Simulation summary

TASK predicts that Zn₃InAlTe₆ in R3 has a calculated minimum vertical band gap of 2.178 eV.
PBEsol gives K₂GeCl₆ in I4/m a stiffness matrix element C33 of 18.58 GPa, a stiffness matrix element C44 of 5.44 GPa, a polycrystalline Poisson's ratio ν (Hill average) of 0.331, a vL (polycrystal) of 2.897 km/s, an aggregate shear-wave velocity VS of 1.455 km/s and an elastic Debye temperature θD of 165.1 K.
PBEsol gives ilmenite-type CuVO₃ in R3̄ (uniaxially strained by +1.5% along [0001]) a calculated energy gap of 0.65 eV.
LDA gives InSeBr in P3m1 an average volume per atom of 26.2 Å3/atom.